## cupric selenate (CuSeO4) (C2/c), Nb substitutional on Se, 1-in-6 replacement
HSE06 hybrid DFT results
remark: doubtful: it includes the strain energy of another functional's geometry
substitutional energy: -4.14 eV

## CrCs4Te4 (I-42m), (110) surface, 15.9 Å thick layer
HSE06 hybrid DFT results
remark: doubtful: the step to a band edge, which was taken from another method's bands, may not hold here
valence band maximum below the vacuum level: 4.05 eV

## Cd4LaMg2Y (P4/mmm)
r2SCAN meta-GGA results
volume: 24.3 A^3/atom

## Ge4Si2Ti3 (C2)
r2SCAN meta-GGA results
N(E) within ~0.4 eV of EF: 0.407 states/eV per atom
E_mix (ref. TiSi2 and TiGe2, both P6222): 20.55 meV/atom

## Ir3Mg2Zr (P2/m)
r2SCAN meta-GGA results
N(E) within ~0.4 eV of EF: 0.289 states/eV per atom

## In6AlPAs6 (Imm2), S substituting for As (site 3 of 3), 1 in 12
r2SCAN meta-GGA results
calculated largest gap near EF: 0.282 eV
calculated occupied-unoccupied gap: 0.000 eV

## CoGe4Pt2 (C2/m)
SevenNet-l3i5 (machine-learned potential) results
lowest zone-center optical phonon frequency (negative if imaginary): 56.81 1/cm

## Pd9Ta2Te (P4/mmm), neutral Pd on the Ta site, supercell size: 24 atoms
HSE06 hybrid DFT results
remark: doubtful
N(E) within ~0.4 eV of EF: 0.292 states/eV per atom

## GaNi5Se2 (I4/mmm), 2D sheet, layer number N = 1
HISS results
N(E) within ~0.2 eV of EF: 0.279 states/eV per atom

## Au3BaGa2 (P6/mmm), neutral Ba-site vacancy, 36-atom simulation cell, with respect to the elemental phases
PET-MAD-S 1.6 (machine-learned potential) results
formation energy E_f: 2.67 eV

## D022 VAl3 (I4/mmm), Sr substituting for V, 1 in 9
BEEF-vdW results
remark: doubtful: it includes the strain energy of another functional's geometry
substitutional energy: 3.72 eV

## Ag2As2CaLi2 (R-3m), (10-11) surface, 11.2 Å thick layer
HISS results
remark: doubtful: it includes the strain energy of another functional's geometry
γ_surf: 0.82 J/m²